First-principles data

Formula, Space group, Case, Method, Result
LaAlGe3O9, "R-3, No. 148", (0001) surface, r2SCAN meta-GGA, VBM depth below vacuum 8.55 eV
Li8Zn4GaGe2VS16, "P-42m, No. 111", -, r²SCAN+rVV10, theoretical bandgap 1.93 eV
ZrCoGe, "Pnma, No. 62", -, r2SCAN meta-GGA, modulus of rigidity (G) 84 GPa; Young's modulus of elasticity 211 GPa
RbAl7O2N6, "Cmc2_1, No. 36", -, r²SCAN+rVV10, magnetization M 0.00 Bohr magnetons per atom
Ta8CuAu3, "Pmmm, No. 47", "point defect V_{Cu}^{×}, at the Cu-rich extreme", r2SCAN meta-GGA, formation enthalpy 1.60 eV
BiCu3Al4O12, "Im-3, No. 204", (100) surface, r2SCAN meta-GGA, E_surf 2.00 J m-2
Gd2YO3ClF2, "P4/nmm, No. 129", (001) surface, r²SCAN+rVV10, E_surf 0.31 J m-2
FeTeS, Pmn21, -, r2SCAN meta-GGA, mean atomic volume 17.3 A^3/atom
AlSb3, "P6_3mc, No. 186", (21-30) surface, r²SCAN+rVV10, E_surf 0.26 J m-2
Mo4OsSi10, "I4/m, No. 87", -, "a learned potential, on a structure that the potential relaxed and DFT didn't", "volume after relaxation with a machine-learning interatomic potential instead of DFT 13.22 A^3/atom; E_f (MLIP energy and geometry, not DFT-relaxed) -0.369 eV per atom; machine-learned force field energy above the hull of competing phases (MLFF-optimised geometry, not optimised by DFT) 83 meV/atom"
Mn2Ti2F15, P21, (100) surface, r²SCAN+U+rVV10, E_surf 0.20 J m-2
Ba2BiGaO6, Fm-3m, -, r²SCAN+rVV10, magnetization M 0.00 Bohr magnetons per atom